Simulation summary

r2SCAN+D3(BJ) run on SeO2 in Pmc21, no. 26 finished: calculated electronic band gap = 4.2 eV
WC run on YGe2 in P21/m, no. 11 finished: calculated electronic band gap = 0.0 eV; vs observed: YGe2 (phase not stated): band gap 0 eV (a metal, no gap)